Simulation summary

DFT (PBEsol) predicts that ordered Cd₀.₂₅Zn₀.₇₅O(11-20) (space group P3m1, #156) (4.9 Å thick film) has a mean distance to the closest neighbouring atom of 1.922 angstrom, a slab thickness between the outermost nuclei of 3.693 angstrom and a shortest interatomic distance of 1.855 angstrom.

DFT (PBEsol) predicts that NbAl₁₂(001) (space group Im-3, #204) (3.8 Å thick film) has a mean distance to the closest neighbouring atom of 2.697 angstrom, a slab thickness between the outermost nuclei of 2.723 angstrom and a shortest interatomic distance of 2.677 angstrom.

DFT (PBEsol) gives the (11-20) surface of LaYO3 (space group P-3m1) (3.8 Å film) a mean distance to the closest neighbouring atom of 2.162 angstrom, a slab thickness between the outermost nuclei of 2.088 angstrom and a shortest interatomic distance of 2.090 angstrom.

DFT (PBE) gives the (010) surface of NiCuAl2 (space group Cm) (5.8 Å film) a mean distance to the closest neighbouring atom of 2.431 angstrom, a slab thickness between the outermost nuclei of 4.388 angstrom and a shortest interatomic distance of 2.378 angstrom.

DFT (PBE) gives ZrOs(110) (space group Pm-3m, #221) (9.3 Å thick film) a mean distance to the closest neighbouring atom of 2.769 angstrom, a slab thickness between the outermost nuclei of 7.003 angstrom and a shortest interatomic distance of 2.692 angstrom.

DFT (PBEsol) gives rock-salt scandium mononitride(110) (space group Fm-3m, #225) (6.3 Å thick film) a mean distance to the closest neighbouring atom of 2.067 angstrom, a slab thickness between the outermost nuclei of 4.482 angstrom and a shortest interatomic distance of 2.065 angstrom.

PBE+D3(BJ) predicts that an isolated sheet of indium monosulfide (space group P6₃/mmc, #194) (number of layers: 1) has a mean distance to the closest neighbouring atom of 2.535 angstrom, a thickness between the outermost atoms of 5.193 angstrom and a unit cell dimension a of 3.871 angstrom.

DFT (PBE) predicts that Co₂CdSi(110) (space group P4/mmm, #123) (7.9 Å thick film) has a mean distance to the closest neighbouring atom of 2.421 angstrom, a slab thickness between the outermost nuclei of 6.450 angstrom and a shortest interatomic distance of 2.280 angstrom.

DFT (PBE) gives CoPtGe₂(100) (space group Pmn2₁, #31) (3.6 Å thick film) a mean distance to the closest neighbouring atom of 2.431 angstrom, a slab thickness between the outermost nuclei of 2.604 angstrom and a shortest interatomic distance of 2.431 angstrom.

DFT (PBEsol) gives Sc₂GaN₃(10-10) (space group P-3m1, #164) (8.1 Å thick film) a mean distance to the closest neighbouring atom of 2.018 angstrom, a slab thickness between the outermost nuclei of 7.044 angstrom and a shortest interatomic distance of 1.898 angstrom.

DFT (PBE) gives ordered FeSe₀.₅Te₀.₅(11-20) (space group P-6m2, #187) (8.0 Å thick film) a mean distance to the closest neighbouring atom of 2.523 angstrom, a slab thickness between the outermost nuclei of 9.092 angstrom and a shortest interatomic distance of 2.433 angstrom.

DFT-LDA predicts that epsilon-iron(0001) (7.6 Å thick film) (remark: doubtful) has a mean distance to the closest neighbouring atom of 2.308 angstrom, a slab thickness between the outermost nuclei of 5.600 angstrom and a shortest interatomic distance of 2.308 angstrom.

DFT (PBEsol) gives ordered Sc₀.₅Ga₀.₂₅Al₀.₂₅N(110) (space group P4/mmm, #123) (8.7 Å thick film) a mean distance to the closest neighbouring atom of 2.069 angstrom, a slab thickness between the outermost nuclei of 6.551 angstrom and a shortest interatomic distance of 1.973 angstrom.

DFT (PBEsol) gives ordered Ta₀.₅Nb₀.₅N(11-20) (space group P-6m2, #187) (4.4 Å thick film) a mean distance to the closest neighbouring atom of 2.024 angstrom, a slab thickness between the outermost nuclei of 2.904 angstrom and a shortest interatomic distance of 1.986 angstrom.

DFT-LDA gives the (110) surface of Fe2CoNi (space group Pmmm) (5.9 Å film) a mean distance to the closest neighbouring atom of 2.400 angstrom, a slab thickness between the outermost nuclei of 3.992 angstrom and a shortest interatomic distance of 2.390 angstrom.

DFT (PBE) predicts that a (010)-oriented slab of K₂Au₂GeSe₄ (thickness t ≈ 10 Å (ordered-cell indices), S substitution at the outermost Se sites) has a mean distance to the closest neighbouring atom of 2.568 angstrom, a thickness between the outermost atoms of 9.445 angstrom and a first-neighbor distance from a substitutional site to the film's host atoms of 2.258 angstrom.

r2SCAN meta-GGA predicts that MgAlB₄(100) (space group Immm, #71) (6.1 Å thick film) has a mean distance to the closest neighbouring atom of 1.894 angstrom, a slab thickness between the outermost nuclei of 5.066 angstrom and a shortest interatomic distance of 1.602 angstrom.

DFT (PBE) gives the (100) surface of WMoN2 (space group Pnnm) (7.4 Å film) a mean distance to the closest neighbouring atom of 2.111 angstrom, a slab thickness between the outermost nuclei of 6.278 angstrom and a shortest interatomic distance of 2.083 angstrom.

DFT (PBE) gives YScAlN₃(11-20) (space group P3m1, #156) (9.6 Å thick film) a mean distance to the closest neighbouring atom of 2.051 angstrom, a slab thickness between the outermost nuclei of 8.714 angstrom and a shortest interatomic distance of 1.878 angstrom.

DFT (PBE) predicts that ordered InP₀.₅Sb₀.₅(11-20) (space group R3m, #160) (4.4 Å thick film) has a mean distance to the closest neighbouring atom of 2.602 angstrom, a slab thickness between the outermost nuclei of 3.204 angstrom and a shortest interatomic distance of 2.521 angstrom.

DFT (PBE) gives HfPtGe₂(010) (space group Pmn2₁, #31) (11.7 Å thick film) a mean distance to the closest neighbouring atom of 2.631 angstrom, a slab thickness between the outermost nuclei of 10.17 angstrom and a shortest interatomic distance of 2.559 angstrom.

DFT (PBEsol) gives Si₂CGe(11-20) (space group P3m1, #156) (8.5 Å thick film) a mean distance to the closest neighbouring atom of 2.003 angstrom, a slab thickness between the outermost nuclei of 8.307 angstrom and a shortest interatomic distance of 1.820 angstrom.

DFT (PBEsol) predicts that ordered In₀.₄Al₀.₆As(100) (space group Imm2, #44) (8.3 Å thick film) has a mean distance to the closest neighbouring atom of 2.480 angstrom, a slab thickness between the outermost nuclei of 6.934 angstrom and a shortest interatomic distance of 2.431 angstrom.

DFT (PBEsol) gives Ta₂W₂CN₃(11-20) (space group P3m1, #156) (4.4 Å thick film) a mean distance to the closest neighbouring atom of 2.078 angstrom, a slab thickness between the outermost nuclei of 2.797 angstrom and a shortest interatomic distance of 2.040 angstrom.

DFT (PBE) gives the (010) surface of orthorhombic Cu2GeSe3 (space group Imm2) (11.9 Å film) a mean distance to the closest neighbouring atom of 2.380 angstrom, a slab thickness between the outermost nuclei of 10.08 angstrom and a shortest interatomic distance of 2.359 angstrom.

PBE+D3(BJ) predicts that a sheet of SnGeSe4 (space group P2/m) (2 layers) has a mean distance to the closest neighbouring atom of 2.613 angstrom, a thickness between the outermost atoms of 9.101 angstrom and a mean interlayer distance of 5.952 angstrom.

PBE+D3(BJ) predicts that an isolated sheet of cobalt(II) selenide (space group P4/nmm, #129) (4 layers thick) has a mean distance to the closest neighbouring atom of 2.304 angstrom, a thickness between the outermost atoms of 18.85 angstrom and a mean interlayer distance of 5.314 angstrom.

DFT (PBEsol) gives the (100) surface of MnP-type FeP (space group Pnma) (7.6 Å film) (remark: not the ground state) a mean distance to the closest neighbouring atom of 2.203 angstrom, a slab thickness between the outermost nuclei of 6.944 angstrom and a shortest interatomic distance of 2.177 angstrom.

DFT (PBEsol) gives hcp hafnium(10-10) (8.2 Å thick film) a mean distance to the closest neighbouring atom of 3.024 angstrom, a slab thickness between the outermost nuclei of 6.164 angstrom and a shortest interatomic distance of 3.022 angstrom.

DFT (PBE) predicts that ordered In₂S₂.₅Se₀.₅(100) (space group C2, #5) (9.7 Å thick film) has a mean distance to the closest neighbouring atom of 2.562 angstrom, a slab thickness between the outermost nuclei of 7.886 angstrom and a shortest interatomic distance of 2.505 angstrom.

DFT-LDA gives a (100)-oriented slab of MgSn (thickness t ≈ 11 Å (ordered-cell indices), Ag substitution at the outermost Mg sites) a mean distance to the closest neighbouring atom of 2.814 angstrom, a thickness between the outermost atoms of 8.757 angstrom and a first-neighbor distance from a substitutional site to the film's host atoms of 2.664 angstrom.

DFT (PBEsol) gives the (0001) surface of Cu3Sn (space group P63/mmc) (4.3 Å film) a mean distance to the closest neighbouring atom of 2.590 angstrom, a slab thickness between the outermost nuclei of 2.459 angstrom and a shortest interatomic distance of 2.535 angstrom.